Relaxed structures from a DFT study of the reaction SiH2I2 → SiH2I* + I* (dissociative adsorption) on bare Si(100), with buckled dimers (p(2×2))

They can include metastable forms, forms that only their symmetry keeps from distorting, and reference structures, such as a clean host or a free molecule. Many lattices were held, and may come from another functional. Learned potentials proposed many of the starting structures, and made any amorphous part.

A slab (18 H, 2 I and 57 Si atoms), relaxed in r2SCAN+rVV10 with the first 32 atoms held:
77
Lattice="10.8715 0 0 0 10.8715 0 0 0 27.5" pbc="T T F"
H 0.814 0.797 6.007
H 6.227 0.815 6
H 1.92 1.904 6.007
H 7.338 1.927 6
H 3.515 3.532 6.007
H 8.969 3.509 6
H 4.622 4.638 6.007
H 10.08 4.62 6
H 6.25 6.233 6.007
H 0.791 6.251 6
H 7.356 7.339 6.007
H 1.903 7.362 6
H 3.533 8.945 6
H 8.951 8.968 6.007
H 4.644 10.056 6
H 10.057 10.074 6.007
Si 0 0 6.928
Si 5.436 0 6.928
Si 2.718 2.718 6.928
Si 8.154 2.718 6.928
Si 0 5.436 6.928
Si 5.436 5.436 6.928
Si 2.718 8.154 6.928
Si 8.154 8.154 6.928
Si 4.077 1.359 8.287
Si 9.513 1.359 8.287
Si 1.359 4.077 8.287
Si 6.795 4.077 8.287
Si 4.077 6.795 8.287
Si 9.513 6.795 8.287
Si 1.359 9.513 8.287
Si 6.795 9.513 8.287
Si 8.142 0.016 9.641
Si 5.473 2.691 9.644
Si 10.828 2.758 9.647
Si 2.709 5.446 9.645
Si 8.175 5.404 9.638
Si 0.047 8.111 9.635
Si 5.395 8.194 9.639
Si 2.717 10.868 9.649
Si 1.325 1.378 10.926
Si 4.095 4.072 10.924
Si 6.784 6.796 10.875
Si 9.546 9.502 10.888
Si 6.817 1.362 11.084
Si 9.499 4.084 11.111
Si 1.375 6.769 11.09
Si 4.051 9.529 11.086
Si 2.721 2.717 12.243
Si 5.464 5.439 12.234
Si 8.211 8.093 12.153
Si 10.854 0 12.258
Si 5.426 0.023 12.462
Si 8.151 2.711 12.529
Si 0.008 5.433 12.509
Si 2.692 8.171 12.494
Si 6.903 9.41 13.561
Si 4.156 6.762 13.736
Si 9.515 6.946 13.733
Si 9.633 1.32 13.794
Si 4.073 1.494 13.769
Si 1.351 3.919 13.778
Si 6.664 4.117 13.757
Si 1.18 9.49 13.78
Si 2.007 0.671 14.493
Si 3.421 4.684 14.519
Si 8.798 10.177 14.707
Si 7.718 5.917 14.864
Si 6.044 7.648 14.853
Si 0.44 2.247 15.204
Si 5.023 3.151 15.193
Si 10.452 8.523 15.266
Si 5.684 8.758 16.875
H 4.44 9.568 16.873
I 7.459 10.589 17.101
I 8.277 5.352 17.219
H 5.83 8.043 18.163

A slab (18 H, 2 I and 57 Si atoms), relaxed in r2SCAN+rVV10 with the first 32 atoms held:
77
Lattice="10.8715 0 0 0 10.8715 0 0 0 27.5" pbc="T T F"
H 0.814 0.797 6.007
H 6.227 0.815 6
H 1.92 1.904 6.007
H 7.338 1.927 6
H 3.515 3.532 6.007
H 8.969 3.509 6
H 4.622 4.638 6.007
H 10.08 4.62 6
H 6.25 6.233 6.007
H 0.791 6.251 6
H 7.356 7.339 6.007
H 1.903 7.362 6
H 3.533 8.945 6
H 8.951 8.968 6.007
H 4.644 10.056 6
H 10.057 10.074 6.007
Si 0 0 6.928
Si 5.436 0 6.928
Si 2.718 2.718 6.928
Si 8.154 2.718 6.928
Si 0 5.436 6.928
Si 5.436 5.436 6.928
Si 2.718 8.154 6.928
Si 8.154 8.154 6.928
Si 4.077 1.359 8.287
Si 9.513 1.359 8.287
Si 1.359 4.077 8.287
Si 6.795 4.077 8.287
Si 4.077 6.795 8.287
Si 9.513 6.795 8.287
Si 1.359 9.513 8.287
Si 6.795 9.513 8.287
Si 8.144 0.009 9.646
Si 5.48 2.672 9.641
Si 10.825 2.765 9.638
Si 2.709 5.446 9.644
Si 8.167 5.424 9.641
Si 0.044 8.11 9.643
Si 5.392 8.198 9.639
Si 2.727 10.863 9.643
Si 1.334 1.384 10.896
Si 4.094 4.051 10.901
Si 6.777 6.814 10.893
Si 9.537 9.495 10.907
Si 6.817 1.341 11.096
Si 9.492 4.096 11.097
Si 1.377 6.772 11.096
Si 4.057 9.531 11.092
Si 0.004 0.005 12.226
Si 2.714 2.717 12.222
Si 5.446 5.428 12.213
Si 8.152 8.15 12.222
Si 5.431 0.004 12.496
Si 8.163 2.712 12.507
Si 0.005 5.427 12.505
Si 2.718 8.152 12.498
Si 4.048 1.499 13.728
Si 4.23 6.785 13.732
Si 6.801 9.379 13.741
Si 1.213 9.528 13.731
Si 9.687 1.377 13.769
Si 1.351 3.912 13.766
Si 6.648 4.067 13.755
Si 9.514 6.936 13.753
Si 3.409 4.729 14.469
Si 7.462 6.121 14.495
Si 8.859 10.196 14.469
Si 2.083 0.622 14.676
Si 4.972 3.15 15.177
Si 5.886 7.712 15.17
Si 10.421 8.617 15.171
Si 0.443 2.286 15.271
H 2.576 7.755 16.039
I 3.02 10.726 17.234
Si 2.887 8.227 17.401
H 4.205 7.824 17.919
I 1.17 7.555 18.973

A slab (18 H, 2 I and 57 Si atoms), relaxed in r2SCAN+rVV10 with the first 32 atoms held:
77
Lattice="10.8715 0 0 0 10.8715 0 0 0 27.5" pbc="T T F"
H 0.814 0.797 6.007
H 6.227 0.815 6
H 1.92 1.904 6.007
H 7.338 1.927 6
H 3.515 3.532 6.007
H 8.969 3.509 6
H 4.622 4.638 6.007
H 10.08 4.62 6
H 6.25 6.233 6.007
H 0.791 6.251 6
H 7.356 7.339 6.007
H 1.903 7.362 6
H 3.533 8.945 6
H 8.951 8.968 6.007
H 4.644 10.056 6
H 10.057 10.074 6.007
Si 0 0 6.928
Si 5.436 0 6.928
Si 2.718 2.718 6.928
Si 8.154 2.718 6.928
Si 0 5.436 6.928
Si 5.436 5.436 6.928
Si 2.718 8.154 6.928
Si 8.154 8.154 6.928
Si 4.077 1.359 8.287
Si 9.513 1.359 8.287
Si 1.359 4.077 8.287
Si 6.795 4.077 8.287
Si 4.077 6.795 8.287
Si 9.513 6.795 8.287
Si 1.359 9.513 8.287
Si 6.795 9.513 8.287
Si 8.142 0.01 9.64
Si 5.485 2.671 9.636
Si 10.827 2.763 9.643
Si 2.71 5.445 9.642
Si 8.163 5.427 9.645
Si 0.046 8.11 9.639
Si 5.392 8.197 9.645
Si 2.728 10.859 9.643
Si 1.336 1.374 10.898
Si 4.103 4.05 10.891
Si 6.769 6.811 10.908
Si 9.529 9.49 10.893
Si 6.817 1.339 11.094
Si 9.49 4.098 11.098
Si 1.383 6.779 11.091
Si 4.057 9.535 11.099
Si 10.858 0 12.22
Si 2.725 2.708 12.206
Si 5.429 5.431 12.227
Si 8.156 8.154 12.224
Si 5.43 0.011 12.503
Si 8.143 2.724 12.504
Si 0.006 5.44 12.494
Si 2.716 8.157 12.505
Si 1.393 3.929 13.702
Si 4.223 6.782 13.737
Si 6.8 9.38 13.747
Si 1.203 9.522 13.745
Si 9.661 1.377 13.756
Si 4.087 1.53 13.763
Si 6.622 4.06 13.766
Si 9.523 6.945 13.75
Si 2.028 0.708 14.468
Si 7.464 6.112 14.455
Si 8.855 10.192 14.488
Si 3.362 4.799 14.652
Si 0.466 2.298 15.175
Si 5.905 7.688 15.155
Si 10.425 8.611 15.202
Si 4.998 3.151 15.277
I 2.042 5.579 17.058
I 3.121 9.535 17.39
H 4.827 6.854 18.109
Si 3.426 7.288 18.244
H 2.906 7.234 19.625

A slab (18 H, 2 I and 57 Si atoms), relaxed in r2SCAN+rVV10 with the first 32 atoms held:
77
Lattice="10.8715 0 0 0 10.8715 0 0 0 27.5" pbc="T T F"
H 0.814 0.797 6.007
H 6.227 0.815 6
H 1.92 1.904 6.007
H 7.338 1.927 6
H 3.515 3.532 6.007
H 8.969 3.509 6
H 4.622 4.638 6.007
H 10.08 4.62 6
H 6.25 6.233 6.007
H 0.791 6.251 6
H 7.356 7.339 6.007
H 1.903 7.362 6
H 3.533 8.945 6
H 8.951 8.968 6.007
H 4.644 10.056 6
H 10.057 10.074 6.007
Si 0 0 6.928
Si 5.436 0 6.928
Si 2.718 2.718 6.928
Si 8.154 2.718 6.928
Si 0 5.436 6.928
Si 5.436 5.436 6.928
Si 2.718 8.154 6.928
Si 8.154 8.154 6.928
Si 4.077 1.359 8.287
Si 9.513 1.359 8.287
Si 1.359 4.077 8.287
Si 6.795 4.077 8.287
Si 4.077 6.795 8.287
Si 9.513 6.795 8.287
Si 1.359 9.513 8.287
Si 6.795 9.513 8.287
Si 8.145 0.01 9.642
Si 5.48 2.674 9.642
Si 10.828 2.762 9.64
Si 2.707 5.445 9.641
Si 8.164 5.425 9.643
Si 0.044 8.109 9.643
Si 5.39 8.199 9.638
Si 2.73 10.86 9.644
Si 1.338 1.378 10.899
Si 4.095 4.057 10.899
Si 6.77 6.816 10.893
Si 9.532 9.491 10.902
Si 6.816 1.336 11.094
Si 9.494 4.094 11.094
Si 1.384 6.776 11.095
Si 4.058 9.531 11.096
Si 2.719 2.714 12.222
Si 5.435 5.432 12.214
Si 8.153 8.15 12.215
Si 0.003 10.87 12.226
Si 8.155 2.714 12.499
Si 0.004 5.435 12.496
Si 2.726 8.149 12.505
Si 5.441 10.864 12.501
Si 6.643 4.089 13.717
Si 9.5 6.944 13.719
Si 9.662 1.358 13.756
Si 4.082 1.502 13.754
Si 1.366 3.933 13.751
Si 4.241 6.796 13.759
Si 6.8 9.354 13.755
Si 1.214 9.507 13.759
Si 2.024 0.694 14.494
Si 3.43 4.738 14.474
Si 8.856 10.165 14.479
Si 7.539 6.048 14.65
Si 0.449 2.276 15.201
Si 5.007 3.167 15.185
Si 5.892 7.706 15.225
Si 10.419 8.581 15.188
I 8.382 5.176 17.147
H 5.217 5.754 17.579
Si 6.41 6.177 18.328
H 6.663 7.622 18.423
I 6.387 5.196 20.56

A slab (18 H, 2 I and 57 Si atoms), relaxed in r2SCAN+rVV10 with the first 32 atoms held:
77
Lattice="10.8715 0 0 0 10.8715 0 0 0 27.5" pbc="T T F"
H 0.814 0.798 6.007
H 6.227 0.815 6
H 1.92 1.904 6.007
H 7.338 1.927 6
H 3.515 3.532 6.007
H 8.969 3.509 6
H 4.622 4.638 6.007
H 10.08 4.62 6
H 6.25 6.233 6.007
H 0.791 6.251 6
H 7.356 7.339 6.007
H 1.903 7.362 6
H 3.533 8.945 6
H 8.951 8.968 6.007
H 4.644 10.056 6
H 10.057 10.074 6.007
Si 0 0 6.928
Si 5.436 0 6.928
Si 2.718 2.718 6.928
Si 8.154 2.718 6.928
Si 0 5.436 6.928
Si 5.436 5.436 6.928
Si 2.718 8.154 6.928
Si 8.154 8.154 6.928
Si 4.077 1.359 8.287
Si 9.513 1.359 8.287
Si 1.359 4.077 8.287
Si 6.795 4.077 8.287
Si 4.077 6.795 8.287
Si 9.513 6.795 8.287
Si 1.359 9.513 8.287
Si 6.795 9.513 8.287
Si 8.144 0.011 9.643
Si 5.483 2.67 9.636
Si 10.828 2.762 9.643
Si 2.709 5.444 9.643
Si 8.165 5.426 9.643
Si 0.043 8.11 9.64
Si 5.392 8.197 9.642
Si 2.729 10.86 9.643
Si 1.344 1.382 10.901
Si 4.106 4.052 10.893
Si 6.774 6.813 10.901
Si 9.534 9.494 10.9
Si 6.816 1.339 11.096
Si 9.488 4.095 11.097
Si 1.377 6.775 11.091
Si 4.057 9.533 11.097
Si 0.002 0.003 12.224
Si 2.726 2.717 12.215
Si 5.44 5.433 12.219
Si 8.147 8.162 12.222
Si 5.431 0.008 12.503
Si 8.142 2.724 12.507
Si 10.868 5.438 12.497
Si 2.719 8.148 12.498
Si 1.382 3.931 13.714
Si 4.22 6.764 13.72
Si 9.5 6.944 13.745
Si 1.215 9.509 13.747
Si 9.652 1.36 13.751
Si 4.092 1.529 13.76
Si 6.622 4.064 13.769
Si 6.781 9.366 13.759
Si 2.045 0.691 14.468
Si 7.441 6.122 14.48
Si 8.841 10.174 14.493
Si 3.341 4.801 14.67
Si 0.471 2.271 15.158
Si 5.86 7.69 15.179
Si 10.422 8.601 15.187
Si 4.995 3.151 15.272
H 10.365 5.165 16.061
I 2.477 5.846 17.137
Si 0.092 5.109 17.408
H 0.136 3.783 18.041
I 9.839 6.674 18.886

A slab (18 H, 2 I and 57 Si atoms), relaxed in r2SCAN+rVV10 with the first 32 atoms held:
77
Lattice="10.8715 0 0 0 10.8715 0 0 0 27.5" pbc="T T F"
H 0.814 0.797 6.007
H 6.227 0.815 6
H 1.92 1.904 6.007
H 7.338 1.927 6
H 3.515 3.532 6.007
H 8.969 3.509 6
H 4.622 4.638 6.007
H 10.08 4.62 6
H 6.25 6.233 6.007
H 0.791 6.251 6
H 7.356 7.339 6.007
H 1.903 7.362 6
H 3.533 8.945 6
H 8.951 8.968 6.007
H 4.644 10.056 6
H 10.057 10.074 6.007
Si 0 0 6.928
Si 5.436 0 6.928
Si 2.718 2.718 6.928
Si 8.154 2.718 6.928
Si 0 5.436 6.928
Si 5.436 5.436 6.928
Si 2.718 8.154 6.928
Si 8.154 8.154 6.928
Si 4.077 1.359 8.287
Si 9.513 1.359 8.287
Si 1.359 4.077 8.287
Si 6.795 4.077 8.287
Si 4.077 6.795 8.287
Si 9.513 6.795 8.287
Si 1.359 9.513 8.287
Si 6.795 9.513 8.287
Si 8.143 0.015 9.641
Si 5.473 2.691 9.644
Si 10.829 2.756 9.647
Si 2.708 5.447 9.644
Si 8.176 5.404 9.637
Si 0.047 8.11 9.635
Si 5.395 8.194 9.637
Si 2.717 10.867 9.649
Si 1.325 1.376 10.928
Si 4.093 4.072 10.921
Si 6.785 6.796 10.872
Si 9.545 9.501 10.889
Si 6.817 1.362 11.083
Si 9.498 4.081 11.11
Si 1.373 6.769 11.091
Si 4.052 9.529 11.084
Si 2.719 2.72 12.241
Si 5.464 5.44 12.23
Si 8.206 8.097 12.155
Si 10.852 10.87 12.259
Si 5.425 0.023 12.459
Si 8.149 2.71 12.529
Si 0 5.435 12.507
Si 2.69 8.173 12.49
Si 6.899 9.413 13.564
Si 4.157 6.765 13.728
Si 9.506 6.946 13.733
Si 9.628 1.318 13.796
Si 4.072 1.494 13.762
Si 1.346 3.924 13.775
Si 6.662 4.119 13.756
Si 1.176 9.484 13.78
Si 2.01 0.664 14.482
Si 3.419 4.687 14.508
Si 8.796 10.174 14.713
Si 7.707 5.924 14.865
Si 6.032 7.657 14.859
Si 0.449 2.24 15.188
Si 5.017 3.154 15.186
Si 10.449 8.518 15.267
Si 5.675 8.752 16.892
H 4.426 9.553 16.92
I 7.45 10.585 17.108
I 8.264 5.369 17.221
H 5.837 8.024 18.171

A slab (18 H, 2 I and 57 Si atoms), relaxed in r2SCAN+rVV10 with the first 32 atoms held:
77
Lattice="10.8715 0 0 0 10.8715 0 0 0 27.5" pbc="T T F"
H 0.814 0.797 6.007
H 6.227 0.815 6
H 1.92 1.904 6.007
H 7.338 1.927 6
H 3.515 3.532 6.007
H 8.969 3.509 6
H 4.622 4.638 6.007
H 10.08 4.62 6
H 6.25 6.233 6.007
H 0.791 6.251 6
H 7.356 7.339 6.007
H 1.903 7.362 6
H 3.533 8.945 6
H 8.951 8.968 6.007
H 4.644 10.056 6
H 10.057 10.074 6.007
Si 0 0 6.928
Si 5.436 0 6.928
Si 2.718 2.718 6.928
Si 8.154 2.718 6.928
Si 0 5.436 6.928
Si 5.436 5.436 6.928
Si 2.718 8.154 6.928
Si 8.154 8.154 6.928
Si 4.077 1.359 8.287
Si 9.513 1.359 8.287
Si 1.359 4.077 8.287
Si 6.795 4.077 8.287
Si 4.077 6.795 8.287
Si 9.513 6.795 8.287
Si 1.359 9.513 8.287
Si 6.795 9.513 8.287
Si 8.143 0.012 9.643
Si 5.477 2.683 9.645
Si 10.828 2.762 9.641
Si 2.705 5.446 9.642
Si 8.176 5.413 9.642
Si 0.034 8.112 9.645
Si 5.396 8.194 9.634
Si 2.725 10.864 9.644
Si 1.335 1.383 10.903
Si 4.092 4.065 10.911
Si 6.782 6.807 10.881
Si 9.525 9.498 10.911
Si 6.832 1.358 11.091
Si 9.501 4.087 11.109
Si 1.359 6.758 11.091
Si 4.061 9.527 11.082
Si -0.001 0 12.231
Si 2.717 2.72 12.23
Si 5.472 5.42 12.21
Si 8.17 8.118 12.21
Si 5.436 0.02 12.465
Si 8.172 2.714 12.532
Si 0.003 5.416 12.532
Si 2.697 8.153 12.466
Si 4.081 1.507 13.721
Si 4.152 6.734 13.684
Si 6.855 9.437 13.684
Si 1.211 9.508 13.723
Si 9.702 1.363 13.799
Si 1.355 3.887 13.798
Si 6.667 4.113 13.754
Si 9.476 6.921 13.753
Si 3.429 4.664 14.49
Si 8.925 10.16 14.49
Si 2.122 0.596 14.595
Si 7.657 5.932 14.897
Si 5.948 7.642 14.897
Si 5.03 3.131 15.177
Si 10.456 8.559 15.177
Si 0.497 2.221 15.287
Si 5.288 8.302 17.035
I 3.508 10.104 17.043
I 8.192 5.404 17.263
H 4.642 7.22 17.814
H 6.375 8.937 17.817

A slab (18 H, 2 I and 57 Si atoms), relaxed in r2SCAN+rVV10 with the first 32 atoms held:
77
Lattice="10.8715 0 0 0 10.8715 0 0 0 27.5" pbc="T T F"
H 0.814 0.797 6.007
H 6.227 0.815 6
H 1.92 1.904 6.007
H 7.338 1.927 6
H 3.515 3.532 6.007
H 8.969 3.509 6
H 4.622 4.638 6.007
H 10.08 4.62 6
H 6.25 6.233 6.007
H 0.791 6.251 6
H 7.356 7.339 6.007
H 1.903 7.362 6
H 3.533 8.945 6
H 8.951 8.968 6.007
H 4.644 10.056 6
H 10.057 10.074 6.007
Si 0 0 6.928
Si 5.436 0 6.928
Si 2.718 2.718 6.928
Si 8.154 2.718 6.928
Si 0 5.436 6.928
Si 5.436 5.436 6.928
Si 2.718 8.154 6.928
Si 8.154 8.154 6.928
Si 4.077 1.359 8.287
Si 9.513 1.359 8.287
Si 1.359 4.077 8.287
Si 6.795 4.077 8.287
Si 4.077 6.795 8.287
Si 9.513 6.795 8.287
Si 1.359 9.513 8.287
Si 6.795 9.513 8.287
Si 5.48 2.678 9.635
Si 10.844 2.749 9.637
Si 8.157 5.427 9.645
Si 2.693 5.465 9.639
Si 0.031 8.131 9.649
Si 5.398 8.187 9.644
Si 2.743 10.839 9.638
Si 8.139 0.01 9.651
Si 1.356 1.355 10.886
Si 4.093 4.071 10.871
Si 6.771 6.809 10.924
Si 9.526 9.51 10.936
Si 6.797 1.333 11.099
Si 9.5 4.089 11.07
Si 1.376 6.811 11.099
Si 4.067 9.508 11.103
Si 2.781 2.666 12.159
Si 5.388 5.449 12.223
Si 0.047 10.859 12.249
Si 8.15 8.15 12.258
Si 8.161 2.717 12.472
Si 10.855 5.448 12.463
Si 2.704 8.178 12.542
Si 5.428 10.86 12.515
Si 1.472 3.981 13.569
Si 3.918 1.354 13.742
Si 6.693 4.126 13.695
Si 9.612 1.322 13.751
Si 4.191 6.764 13.769
Si 9.521 6.928 13.782
Si 6.781 9.356 13.788
Si 1.308 9.652 13.801
Si 7.444 6.174 14.51
Si 8.856 10.124 14.516
Si 0.767 2.058 14.718
Si 4.89 3.182 14.876
Si 3.201 4.898 14.854
Si 10.483 8.62 15.128
Si 2.359 0.369 15.248
Si 5.842 7.702 15.215
Si 2.14 5.178 16.917
H 1.349 6.429 17.019
I 0.257 3.431 17.082
I 5.577 2.646 17.204
H 2.882 4.922 18.172

A slab (18 H, 2 I and 57 Si atoms), relaxed in r2SCAN+rVV10 with the first 32 atoms held:
77
Lattice="10.8715 0 0 0 10.8715 0 0 0 27.5" pbc="T T F"
H 0.814 0.798 6.007
H 6.227 0.815 6
H 1.92 1.904 6.007
H 7.338 1.927 6
H 3.515 3.532 6.007
H 8.969 3.509 6
H 4.622 4.638 6.007
H 10.08 4.62 6
H 6.25 6.233 6.007
H 0.791 6.251 6
H 7.356 7.339 6.007
H 1.903 7.362 6
H 3.533 8.945 6
H 8.951 8.968 6.007
H 4.644 10.056 6
H 10.057 10.074 6.007
Si 0 0 6.928
Si 5.436 0 6.928
Si 2.718 2.718 6.928
Si 8.154 2.718 6.928
Si 0 5.436 6.928
Si 5.436 5.436 6.928
Si 2.718 8.154 6.928
Si 8.154 8.154 6.928
Si 4.077 1.359 8.287
Si 9.513 1.359 8.287
Si 1.359 4.077 8.287
Si 6.795 4.077 8.287
Si 4.077 6.795 8.287
Si 9.513 6.795 8.287
Si 1.359 9.513 8.287
Si 6.795 9.513 8.287
Si 2.723 0.001 9.649
Si 8.141 0.012 9.643
Si 5.477 2.672 9.636
Si 10.834 2.76 9.647
Si 2.702 5.447 9.641
Si 8.187 5.414 9.637
Si 0.026 8.117 9.643
Si 5.397 8.194 9.638
Si 1.343 1.393 10.928
Si 4.087 4.045 10.889
Si 6.795 6.805 10.873
Si 9.517 9.497 10.92
Si 6.82 1.346 11.091
Si 9.507 4.09 11.11
Si 1.356 6.773 11.083
Si 4.061 9.537 11.084
Si 10.87 -0.001 12.241
Si 5.492 5.384 12.154
Si 8.15 8.127 12.23
Si 2.717 2.739 12.262
Si 5.417 0.028 12.492
Si 8.154 2.716 12.509
Si 0.007 5.441 12.528
Si 2.693 8.165 12.46
Si 4.176 6.691 13.564
Si 6.642 4.083 13.731
Si 6.826 9.434 13.73
Si 9.668 1.373 13.775
Si 4.104 1.543 13.781
Si 1.396 3.961 13.797
Si 9.473 6.93 13.754
Si 1.222 9.519 13.764
Si 2.05 0.712 14.485
Si 8.905 10.17 14.511
Si 3.412 4.795 14.712
Si 7.668 5.881 14.86
Si 5.933 7.557 14.86
Si 0.473 2.274 15.201
Si 10.438 8.569 15.192
Si 5.071 3.142 15.269
Si 4.841 7.908 16.896
H 4.047 9.162 16.939
I 2.995 6.144 17.101
I 8.242 5.297 17.206
H 5.571 7.729 18.172
